DFT results

Q: What does DFT-PBE give for the (111) surface of Cu2O (Pn-3m) (5.0 Å film)?
A: The γ_surf is 0.7 J m⁻².

Q: What does SevenNet-l3i5 (machine-learned potential) give for ordered Mg0.5Zn0.5Te (P-4m2, no. 115)?
A: The energy relative to the composition-weighted average of ZnTe and MgTe in their F-43m forms is 9.408 meV/atom.

Q: What does DFT-PBE give for the (100) facet of ordered W0.5Mo0.5Si2 (C2/m, no. 12) (8.1 Å thick layer)?
A: The D(E) averaged from about 0.2 eV below to about 0.2 eV above EF is 0.543 states/eV per atom.

Q: What does PBE+D3 give for a neutral Zn vacancy (VZn) in PbZnCu2S4 (I-4, no. 82) (32-atom host supercell)?
A: The D(E) averaged from about 0.4 eV below to about 0.4 eV above EF is 0.396 states/eV per atom.

Task: estimate the r²SCAN+SOC result for a neutral Ga-on-Sb antisite defect (GaSb) (next to 6 Li and 5 Zn) in GaZn2Li2Sb (Pm, no. 6) (36-atom host supercell).
Answer: D(E) averaged from about 0.4 eV below to about 0.4 eV above EF 0.227 states/eV per atom

Q: What does DFT (LDA) give for a two-dimensional (2D) nanosheet of 1T-tin diselenide (3L)?
A: The ionization potential is 6.1 eV.

Task: estimate the DFT-PBEsol result for zinc (Cmcm, no. 63).
Answer: D(E) averaged from about 0.4 eV below to about 0.4 eV above EF 0.205 states/eV per atom, direction-averaged Drude plasma frequency 9.257 eV and ρ0λ averaged over transport directions 9.028 10⁻¹⁶ Ω m²
Measurements on Zn (P63/mmc) find a plasma energy of 10 eV.

Q: What does DFT-r2SCAN give for the (110) surface of Zr2CN (P4/mmm) (6.9 Å film)?
A: The D(E) averaged from about 0.2 eV below to about 0.2 eV above EF is 0.247 states/eV per atom.

Q: What does WC give for the (110) facet of magnesium oxide (16.5 Å thick layer) (remark: doubtful: it includes the strain energy of another functional's geometry)?
A: The γ_surf is 2.3 J m⁻².
When MgO (Fm-3m) is measured, the mean surface energy is 1 J/m² (298 K, in vacuum or inert gas).

Task: estimate the DFT-PBEsol result for the (100) facet of ordered In0.5Ga0.5S (Pmn2_1, no. 31) (9.4 Å thick layer).
Answer: γ_surf 0.6 J m⁻²

Q: What does DFT-r2SCAN give for the (001) facet of pseudobrookite-type magnesium dititanate (15.0 Å thick layer)?
A: The ionization potential is 6.3 eV.

Task: estimate the PBE+D3(BJ) result for a neutral Se-on-S antisite defect (SeS) in ordered GaSe0.75S0.25 (P3m1, no. 156) (32-atom host supercell).
Answer: avg. 1NN radial relaxation around the defect (+ outward, − inward) 0.036 Å and max. displacement of host atoms 0.037 Å

Task: estimate the DFT-PBEsol result for a thin (111)-oriented layer of palladium (approximately 11 Å thick).
Answer: work function Φ 5.3 eV

Task: estimate the PBE+D3(BJ) result for a two-dimensional (2D) nanosheet of Ge2CO2 (I-4m2, no. 119) (2L) (remark: doubtful).
Answer: mh* (harmonic average over directions) 0.577 m0

Q: What does DFT-PBEsol give for SrTlI3 (Cmcm, no. 63)?
A: The mean atomic volume is 41 Å^3/atom.

Task: estimate the DFT-PBEsol result for Al substituting for Zn (AlZn) in zinc gallate (I4_1/amd, no. 141) (substitution level 1/4).
Answer: cell length a 5.914 Å, unit cell dimension c 8.379 Å, mean dopant–neighbour distance over the 4 closest atoms 1.837 Å and relative change in mean atomic volume 0.613 %

Task: estimate the DFT-r2SCAN result for a neutral Ni vacancy (VNi) (site 1 of 3) in Ni3PtSi4 (Pmc2_1, no. 26) (32-atom supercell, referenced to the pure elements) (remark: doubtful: it includes the strain energy of another functional's geometry).
Answer: formation energy E_f 2.3 eV

Task: estimate the PBE0@PBE result for the (010) surface of BaNCSCl (P21/m) (6.9 Å film).
Answer: computed band-gap energy 5.7 eV

Q: What does DFT-PBE give for the (001) facet of CrB-type vanadium monoboride (5.9 Å thick layer)?
A: The D(E) averaged from about 0.2 eV below to about 0.2 eV above EF is 0.509 states/eV per atom.

Q: What does DFT-PBEsol give for the (100) surface of Hf4N3 (I4/mmm) (11.3 Å film)?
A: The D(E) averaged from about 0.2 eV below to about 0.2 eV above EF is 0.476 states/eV per atom.

Task: estimate the PBE+D3 result for the (11-20) facet of ordered In0.5Al0.5P0.5Sb0.5 (P3m1, no. 156) (6.4 Å thick layer).
Answer: ionization potential 4.8 eV

Task: estimate the DFT (LDA) result for Ag2PbSiS4 (Aem2) (remark: doubtful: the gap is so narrow that the bands may be inverted).
Answer: mh* (harmonic average over directions) 0.689 m0

Q: What does DFT-r2SCAN give for the (11-20) surface of CdZnSe2 (P3m1) (8.3 Å film)?
A: The electron affinity is 3.9 eV.

Q: What does WC give for a thin (110)-oriented layer of LiSi2N3 (~9 Å thick, indexed on the ordered crystal's axes, outermost Li replaced by Na)?
A: The ionization potential is 4.3 eV.